- ZnBi2O6 (P42/mnm), +1% biaxial strain in the (001) plane: DFT (PBE) lattice parameter along the a axis 4.989 Å, c lattice constant 9.857 Å, crystal density 7.843 g cm⁻³, mean NN distance 2.125 Å, minimum first-shell distance around O 2.112 Å, distance from oxygen to the furthest atom in its first coordination sphere 2.173 Å [experimental value: unstrained ZnBi2O6 (trirutile, P42/mnm): a = 4.841, c = 9.751 Å (X-ray diffraction)]
- WAsBr, freestanding sheet: DFT-LDA (remark: doubtful) D(E) averaged from about 0.2 eV below to about 0.2 eV above E_F 0.233 states/eV per atom
- orthorhombic Ga2NP (Pmn2_1): DFT (PBEsol) lowest zone-center optical phonon frequency (negative if imaginary) 61.04 1/cm
- tetragonal Mn15Tb5B4 (P4/mmm): DFT (PBE) formation energy 0.09 eV per atom
- trigonal ordered GaSe0.5S0.5 (P3m1): DFT-LDA calculated band-gap energy 0.89 eV
- rhombohedral Zn3Au (R-3m): DFT (PBE) bulk elastic modulus 103 GPa
- tetragonal ordered Hf0.5Zr0.5SiO4 (I-4m2), +6.75% shear strain between [110] and [001]: PET-OMat-S+D3(BJ) (machine-learned potential) strain-induced change in total energy 16.60 meV atom⁻¹, τ_shear 7.173 GPa
- Li3Sb (P4/mmm): DFT-LDA calculated band-gap energy 0.00 eV [experimental value: Li3Sb (hexagonal, P63/mmc): band gap 1.0 eV (n-type photocathode)]
- trigonal Sn2Cr4CN (P-3m1): DFT (PBEsol) formation energy -0.14 eV per atom
- trigonal ordered Ga0.5Al0.5N (P3m1): r2SCAN+D4 calculated smallest valence-to-conduction band gap at the same k-point 3.479 eV
- trigonal VZrHfSe6 (P3m1): DFT (PBE) D(E) averaged from about 0.2 eV below to about 0.2 eV above E_F 0.486 states/eV per atom, electron spin polarization in an energy window around E_F 35.54 %, highest spin magnetic moment among all atomic sites 1.714 Bohr magnetons
- monoclinic ordered Si0.5Ge0.5 (C2/c), at 0.5 GPa: r2SCAN meta-GGA atomic volume 21.2 Å³/atom